DFT results

With r2SCAN, we obtain for Mg2TiZn3 [P4/mmm] an interband ε2 (0.5 eV) of 74, an interband ε2 (0.75 eV) of 53, an interband ε2 (1 eV) of 43, an interband ε2 (1.25 eV) of 43, an interband ε2 (1.5 eV) of 34 and an interband ε2 (2 eV) of 25.
Calculations on V2WRu [Fm-3m] with r2SCAN yield an interband ε2 (0.5 eV) of 83, an interband ε2 (0.75 eV) of 214, an interband ε2 (1 eV) of 76, an interband ε2 (1.25 eV) of 48, an interband ε2 (1.5 eV) of 38 and an interband ε2 (2 eV) of 36.
Calculations on Pd2ZnIn [P4/mmm] with r2SCAN yield an interband ε2 (0.5 eV) of 60, an interband ε2 (0.75 eV) of 17, an interband ε2 (1 eV) of 7.4, an interband ε2 (1.25 eV) of 4.1, an interband ε2 (1.5 eV) of 3.2 and an interband ε2 (2 eV) of 5.8.
Calculations on Fe4CoRhSi2 [P-4m2] with r2SCAN yield an interband ε2 (0.5 eV) of 33, an interband ε2 (0.75 eV) of 18, an interband ε2 (1 eV) of 14, an interband ε2 (1.25 eV) of 23, an interband ε2 (1.5 eV) of 28 and an interband ε2 (2 eV) of 29.
With r2SCAN+rVV10, we obtain for Ca3La5Se8 [R-3m] an interband ε2 (0.5 eV) of 25, an interband ε2 (0.75 eV) of 11, an interband ε2 (1 eV) of 3.4, an interband ε2 (1.25 eV) of 1.8, an interband ε2 (1.5 eV) of 1.3 and an interband ε2 (2 eV) of 2.7.
With r2SCAN, we obtain for Y4Ag2InAl [R-3m] an interband ε2 (3 eV) of 10 and an interband ε2 (5 eV) of 3.6.
With r2SCAN, we obtain for Eu4N2HBr [R-3m] an interband ε2 (3 eV) of 3.1 and an interband ε2 (5 eV) of 4.5.
Calculations on BaMgAlSi2 [I-4m2] with r2SCAN yield an interband ε2 (3 eV) of 18 and an interband ε2 (5 eV) of 7.3.
Calculations on In8Ga3Bi2 [C2/m] with r2SCAN yield an interband ε2 (0.5 eV) of 211, an interband ε2 (0.75 eV) of 135, an interband ε2 (1 eV) of 89, an interband ε2 (1.25 eV) of 60, an interband ε2 (1.5 eV) of 43 and an interband ε2 (2 eV) of 24.
Calculations on MgGa8 [I4/mmm] with r2SCAN yield an interband ε2 (0.5 eV) of 313, an interband ε2 (0.75 eV) of 179, an interband ε2 (1 eV) of 97, an interband ε2 (1.25 eV) of 61, an interband ε2 (1.5 eV) of 46 and an interband ε2 (2 eV) of 19.
Calculations on Ba3Ga2Sn2 [Immm] with r2SCAN yield an interband ε2 (0.5 eV) of 3.0, an interband ε2 (0.75 eV) of 9.0, an interband ε2 (1 eV) of 12, an interband ε2 (1.25 eV) of 14, an interband ε2 (1.5 eV) of 13 and an interband ε2 (2 eV) of 15.
With r2SCAN, we obtain for Pd3ScS4 [Pm-3n] an interband ε2 (0.5 eV) of 21, an interband ε2 (0.75 eV) of 8.2, an interband ε2 (1 eV) of 5.5, an interband ε2 (1.25 eV) of 3.9, an interband ε2 (1.5 eV) of 8.8 and an interband ε2 (2 eV) of 11.
Calculations on V6Ga2Al [P-1] with r2SCAN yield an interband ε2 (3 eV) of 22 and an interband ε2 (5 eV) of 8.7.
Calculations on ScPd2In4 [P4/mmm] with r2SCAN yield an interband ε2 (3 eV) of 13 and an interband ε2 (5 eV) of 6.2.
Calculations on La2Pt3ZnP4 [P-4m2] with r2SCAN yield an interband ε2 (3 eV) of 15 and an interband ε2 (5 eV) of 8.9.
Calculations on famatinite (Cu3SbS4) with r2SCAN yield an interband ε2 (3 eV) of 8.8 and an interband ε2 (5 eV) of 5.9.